single gas-phase pair of neutral Cl and Fe atoms, lowest-lying state found, rV(r)/(Z_1Z_2) in atomic units by scalar-relativistic r2SCAN (remark: not checked against measurements) => screening function (0.5 Å apart) 0.0677, screening function (0.6 Å apart) 0.0471, screening function (0.7 Å apart) 0.0311, screening function (0.8 Å apart) 0.0201, screening function (0.9 Å apart) 0.0135, screening function (1 Å apart) 0.00939
NiAl (Pm-3m), N trapped at a vacancy of Ni by r2SCAN (remark: not checked against measurements) => log10 of the vacancies per host atom needed to trap half of the N (100 °C) -14.6, log10 of the vacancies per host atom needed to trap half of the N (400 °C) -8.3, log10 of the vacancies per host atom needed to trap half of the N (800 °C) -5.3
TiN (Fm-3m, cubic), one-dimensional strain normal to (100), laterally clamped by r2SCAN (remark: past the first instability in r2SCAN) => true tensile stress (at 9% tensile strain) 32.8 GPa, true tensile stress (at 12% tensile strain) 36.4 GPa, true tensile stress (at 15% tensile strain) 37.5 GPa, true tensile stress (at 18% tensile strain) 36.9 GPa, true tensile stress (at 21% tensile strain) 35.4 GPa
Ni impurity at the (11-22) symmetric tilt boundary with [1-100] tilt axis in hexagonal close-packed Ru, areal solute density 1/0.95 nm⁻² by PBEsol (remark: the same calculation in r2SCAN missed its lab check) => segregation energy from a substitutional site in bulk Ru (negative if bound) (most stable site) -0.18 eV
single gas-phase pair of neutral Al and Tl atoms, spin treatment: unrestricted, state: lowest found by scalar-relativistic r2SCAN => net number of unpaired spins (1.3 Å apart) 2, net number of unpaired spins (1.4 Å apart) 2, net number of unpaired spins (1.5 Å apart) 2, net number of unpaired spins (1.6 Å apart) 2, net number of unpaired spins (1.8 Å apart) 2, net number of unpaired spins (2 Å apart) 2
CH3NC(CH3)NCH2 adsorbed on Co(0001) by detailed balance with unit sticking on optB88-vdW//rev-vdW-DF2 (remark: the same calculation in rev-vdW-DF2 missed its lab check on binding energies) => log10 of the desorption rate constant in s⁻¹ (200 °C) -7.4, log10 of the desorption rate constant in s⁻¹ (300 °C) -2.9, log10 of the desorption rate constant in s⁻¹ (400 °C) 0.3
amorphous InZnO_x (In/Zn = 1/5), Zn atom (neighbours O at 1.91, 1.96 and 2.00 Å; H at 1.70 Å; nearest metal Zn at 2.84 Å; 1.7 Å from the defect) at an O vacancy holding two H (charge +2; as one H on metal and a hydroxyl; the missing O was bonded to 1 In and 3 Zn; nearest metals Zn at 1.9 Å, Zn at 2.2 Å, In at 2.3 Å, Zn at 2.8 Å and Zn at 3.1 Å) by LAK ΔSCF on r2SCAN geometries (remark: not checked against measurements; a learned potential made the glass; without the cell's charged background, about 0.2 eV higher per unit of positive charge) => core-level Zn 2p binding-energy shift (relative to its element's mean in the defect-free film) 0.29 eV
gas-phase dissociative ionization e⁻ + PCl2(NHtBu) → PCl(NHtBu)⁺ + Cl + 2 e⁻ by r2SCAN-D4//ωB97X-D3(BJ) (remark: not checked against measurements) => thermochemical threshold energy at 0 K 10.04 eV
non-crystalline InGaZnO4, O atom (bonded to 1 In, 1 Ga and 2 Zn; 3.43 Å from the defect) at interstitial H (charge +1; as a hydroxyl; nearest metals Zn at 2.4 Å, Zn at 2.5 Å, Zn at 2.6 Å, In at 2.7 Å and Zn at 2.9 Å) by r2SCAN (remark: not checked against measurements; a learned potential made the glass; includes a lasting rearrangement of the glass; without the cell's charged background, about 0.2 eV higher per unit of positive charge; with the core hole its sign may differ) => initial-state O 1s binding-energy shift (relative to its element's mean in the defect-free film) 0.04 eV, initial-state O 1s binding-energy shift (relative to the same atom without the defect) 0.00 eV
single gas-phase pair of neutral B and Cs atoms, lowest-lying state found, rV(r)/(Z_1Z_2) in atomic units by scalar-relativistic r2SCAN (remark: not checked against measurements) => screening function (0.6 Å apart) 0.0550, screening function (0.7 Å apart) 0.0396, screening function (0.8 Å apart) 0.0295, screening function (0.9 Å apart) 0.0224, screening function (1 Å apart) 0.0170, screening function (1.1 Å apart) 0.0126
H at the Σ17 (530)[001] symmetric tilt grain boundary in bcc Mo, interstitial, 3.46 solute atoms per nm² by r2SCAN + Landauer transport (remark: this method missed its lab check on pure metals' clean boundaries; the solute changed the boundary's structure; may not be converged) => specific resistance added to the clean boundary's -0.017 fΩ m², specific resistance 0.843 fΩ m², mean electron reflection probability 50.3 %, Landauer conductance per area 0.5961 ×10¹⁵ S/m²
monoclinic HfO2, Si–O complex (Si_Hf–O_i), minimum-energy configuration at every charge state by HSE06 (remark: not checked against measurements) => change in formation energy at a hydrostatic volume change of -1.5% (charge -2, Fermi level at the valence band top) -31 meV, change in formation energy at a hydrostatic volume change of +1.5% (charge -2, Fermi level at the valence band top) 56 meV, change in formation energy at -2% biaxial strain in the (001) plane (charge -2, Fermi level at the valence band top) -22 meV, change in formation energy at +2% biaxial strain in the (001) plane (charge -2, Fermi level at the valence band top) -7 meV, change in formation energy at -1% strain under uniaxial stress along [100] (charge -2, Fermi level at the valence band top) 22 meV, change in formation energy at +1% strain under uniaxial stress along [100] (charge -2, Fermi level at the valence band top) -25 meV
Al substituted at the Zr position in non-crystalline Zr41Si11N48, sample mean, one value per site by PBEsol on r2SCAN geometries (remark: not checked against measurements; a learned potential made the glass) => substitution energy (against bulk Al and bulk Zr) 1.45 eV
3C-SiC (F-43m) with Bi on 0.926% of the Si sites (4.5×10²⁰ cm⁻³), periodic array of neutral dopants, at the undoped r2SCAN lattice, no spin-orbit coupling by r2SCAN (remark: the same calculation in HSE06 missed its lab check) => calculated change in the band gap (undoped host with as many electrons in jellium) -0.004 eV, optical effective mass (undoped host with as many electrons in jellium) 0.326 m_e, unscreened plasma energy (undoped host with as many electrons in jellium) 1.38 eV
an O vacancy in amorphous In-Ga oxide (In:Ga = 2:1), 180-atom sample no. 7, Fermi level at the conduction band minimum, against ½O2 by DD-PBE0 (remark: a learned potential made the glass; not checked against measurements; corrected for the glass's own relaxation) => lowest formation energy plus long-range migration barrier (charge +2) 3.44 eV
gaseous Ir(C5Me5)(cod), name: (1,5-cyclooctadiene)(pentamethylcyclopentadienyl)iridium by ωB97M-V//ωB97X-D3(BJ) (remark: not checked against measurements) => vertical ionization energy 6.68 eV, adiabatic ionization energy 6.21 eV